DFT results

Calculations on Al2Y (No. 227) with r²SCAN yield a density of states within about 0.2 eV of the Fermi level of 0.532 states/eV per atom, a Drude plasma energy (mean over directions) of 3.702 eV and a resistivity times mean free path, ρλ (mean over directions) of 17.69 10⁻¹⁶ Ω m².
Calculations on Sr (Im-3m) with GGA-PBEsol yield a density of states within about 0.2 eV of the Fermi level of 1.129 states/eV per atom, a mean Fermi velocity of 2.858 10⁵ m/s, a Drude plasma energy (mean over directions) of 2.555 eV and a resistivity times mean free path, ρλ (mean over directions) of 30.85 10⁻¹⁶ Ω m².
With r²SCAN, we obtain for TiYGe (No. 129) (remark: doubtful: the average over energy may be far from the value at the Fermi level itself, and can even change the other way) a density of states within about 0.2 eV of the Fermi level of 0.921 states/eV per atom.
Calculations on ordered Ta0.5Nb0.5Ru (No. 123) with r2SCAN+rVV10 yield a density of states within about 0.2 eV of the Fermi level of 0.818 states/eV per atom and a mean Fermi velocity of 4.083 10⁵ m/s.
Calculations on VNbN2 (No. 187) with GGA-PBEsol yield a density of states within about 0.2 eV of the Fermi level of 0.169 states/eV per atom, a mean Fermi velocity of 2.475 10⁵ m/s, a shear modulus (Hill average) of 236.6 GPa, a Young's modulus (Hill average) of 576.4 GPa, an elastic constant C11 of 604.2 GPa and an elastic constant C12 of 207.5 GPa.
With GGA-PBE, we obtain for Na (Im-3m) (+1% biaxial strain in the (110) plane) a density of states within about 0.2 eV of the Fermi level of 0.458 states/eV per atom, a mean Fermi velocity of 10.72 10⁵ m/s, a Drude plasma energy (mean over directions) of 6.008 eV and a resistivity times mean free path, ρλ (mean over directions) of 14.08 10⁻¹⁶ Ω m². In the lab, unstrained Na (Im-3m) shows a plasma energy of 5.91 eV (from optical plasma edge, core polarisation neglected).
With GGA-PBE, we obtain for Li3In2 (R-3m) a density of states within about 0.2 eV of the Fermi level of 0.216 states/eV per atom, a Drude plasma energy (mean over directions) of 5.351 eV, a Drude plasma energy (in the basal plane) of 5.702 eV, a Drude plasma energy (along c) of 4.568 eV, a resistivity times mean free path, ρλ (mean over directions) of 17.14 10⁻¹⁶ Ω m² and a resistivity times mean free path, ρλ (in the basal plane) of 15.29 10⁻¹⁶ Ω m².
With GGA-PBEsol, we obtain for Hf2TaNbC4 (P4/mmm) a density of states within about 0.2 eV of the Fermi level of 0.286 states/eV per atom, a shear modulus (Hill average) of 216.9 GPa, a Young's modulus (Hill average) of 521.0 GPa, an elastic constant C11 of 564.6 GPa, an elastic constant C12 of 191.9 GPa and an elastic constant C13 of 109.6 GPa.
With GGA-PBEsol, we obtain for CsCl-type AuLu (+1.5% biaxial strain in the (001) plane) a density of states within about 0.2 eV of the Fermi level of 0.482 states/eV per atom, a mean Fermi velocity of 7.097 10⁵ m/s, a Drude plasma energy (mean over directions) of 5.857 eV, a Drude plasma energy (in the basal plane) of 5.940 eV, a Drude plasma energy (along c) of 5.687 eV and a resistivity times mean free path, ρλ (mean over directions) of 11.46 10⁻¹⁶ Ω m².
With PBE+D3(BJ), we obtain for rock-salt LaS (Fm-3m) a density of states within about 0.2 eV of the Fermi level of 0.566 states/eV per atom and a mean Fermi velocity of 6.975 10⁵ m/s.
Calculations on Al5Ta3 (No. 123) with GGA-PBE yield a density of states within about 0.2 eV of the Fermi level of 0.446 states/eV per atom.
Calculations on Al2Ni (No. 164) with r²SCAN yield a density of states within about 0.2 eV of the Fermi level of 0.356 states/eV per atom, a mean Fermi velocity of 6.637 10⁵ m/s, a Drude plasma energy (mean over directions) of 6.377 eV, a Drude plasma energy (in the basal plane) of 6.312 eV, a Drude plasma energy (along c) of 6.506 eV and a resistivity times mean free path, ρλ (mean over directions) of 9.799 10⁻¹⁶ Ω m².